Calculated properties

isolated slab with 8 metal-atom layers built from bulk ferroelectric Pca21 Hf0.5Zr0.5O2 in the (110) orientation, P ∥ c, alternating Hf/Zr planes, 4 H2O(ads)/37 Å² on each face / r²SCAN+rVV10 (remark: not checked against measurements) / mean bond distance from surface O to its 3 nearest-neighbor cations 2.09 Å / average Bader charge of 3-fold coordinated surface O -1.31 e / mean metal–ligand bond length of surface OH species attached to 1 metal centre 2.12 Å / mean net Bader charge of OH attached to 1 cation at the surface -0.69 e / average M–OH bond length for surface OH coordinated to 2 cations 2.19 Å / Bader group charge averaged over surface OH species with 2-fold cation coordination -0.70 e
a free-standing (001) film of 4 cation layers cut from polar orthorhombic (Pca21) ZrO2, polar axis c, with 2 H2O taken up on each face per 27 Å² cell, faces named by its polarization as cut / r²SCAN+rVV10 (remark: not checked against measurements; the film left that phase as it relaxed, and what it became depends on the search) / ⟨M–O⟩ bond length of 3-coordinated O at the negative polar (P⁻) termination 2.10 Å / average Bader charge of O bonded to 3 cations at the negative polar face -1.31 e / mean length of the bonds from OH to its 2 coordinating metal ions at the negative polar termination 2.21 Å / avg. Bader partial charge of OH (bound to 2 cations, negative polar surface) -0.70 e
a free-standing (0001) film of 4 cation layers cut from α (corundum, R-3c) Al2O3, indexed on a 4.8 × 4.8 × 13.0 Å cell, bare / r²SCAN+rVV10 (remark: not checked against measurements) / mean bond distance from surface O to its 3 nearest-neighbor cations 1.79 Å / average Bader charge of 3-fold coordinated surface O -1.65 e
a free-standing (101) film of 5 cation layers cut from tetragonal (P42/nmc) HfO2, indexed on a 3.6 × 3.6 × 5.2 Å cell, with 1 × (O added as a peroxide) on each face per 45 Å² cell / r²SCAN+rVV10 (remark: not checked against measurements) / mean bond distance from surface O to its 3 nearest-neighbor cations 2.16 Å / average Bader charge of 3-fold coordinated surface O -1.33 e / mean bond distance from surface O to its 4 nearest-neighbor cations 2.19 Å / average Bader charge of 4-fold coordinated surface O -1.33 e / mean bond length of peroxide O bound to 1 cation (at the surface) 2.04 Å / mean Bader charge of peroxide O bound to 1 cation (at the surface) -0.62 e